Computed values

At the r²SCAN level, Bi3RbO4F2 (Amm2) shows an average volume per atom of 18.6 A^3/atom.
At the r²SCAN level, Cu4Pd (I4/m) shows a theoretical density of 9.82 g/cm^3, an energy above the convex hull of competing phases of 11 meV per atom, an E_coh of 4.00 eV atom⁻¹ and a density of states at the Fermi level of 0.30 per eV per atom.
According to r²SCAN, PtLaP (I41md) has a theoretical density of 9.52 g/cm^3, an E_coh of 5.88 eV atom⁻¹ and a density of states at the Fermi level of 0.41 per eV per atom.
At the r²SCAN level, LiB2O2N (I-4m2) shows an E_form of -2.03 eV atom⁻¹.